DFT results

Within r2SCAN molecular dynamics, the recoil ejection of Cl from the surface of amorphous HfO2 with 6.7 OH per nm², then modified (added HCl: 0.8 per nm²) (Cl recoil perpendicular to and away from the surface, site 1.27 Å below the outermost atom, 1 Cl–Hf surface bond, cell area 1.19 nm², 0 K) (remark: not checked against measurements; it probably comes clear as an ion, and the cost of making it neutral is counted; a learned potential made the glass) is found to have an energy threshold for recoil-induced ejection (E_thr) of 6.57 eV and a threshold recoil energy divided by the unrelaxed removal energy of 1.14.